Crystal & Space group & Case & Theory & Remark & log10 of the vacancy concentration per host atom required to trap 50% of the Br at 100 °C & log10 of the vacancy concentration per host atom required to trap 50% of the Br at 400 °C & log10 of the vacancy concentration per host atom required to trap 50% of the Br at 800 °C \\
\hline
Ru₂Al₃ & I4/mmm & V_Ru–Br complex & RPBE on rescaled r²SCAN geometries & not checked against measurements; the small cell strains the interstitial, raising its energy & -55.7 & -31.1 & -19.8 \\